* monoclinic BaNi3P2 (C2/m, monoclinic), (100) surface plane, 13.2 Å thick film: HSE06 (remark: doubtful: it includes the strain energy of another functional's geometry) surface energy 1.05 J/m2
* monoclinic Ta2SnO6 (C2/m, monoclinic), (010) surface plane, 7.7 Å thick film: mBEEF (remark: doubtful: it includes the strain energy of another functional's geometry) surface energy 0.49 J/m2
* monoclinic BaLa2SnO6 (P21/c, monoclinic), (001) surface plane, 17.4 Å thick film: r²SCAN surface energy 1.23 J/m2
* Ga2PSb (I-42d), (110) surface, 4.1 Å film: PBEsol+D3(BJ) (remark: doubtful: it includes the strain energy of another functional's geometry) surface energy 0.82 J/m2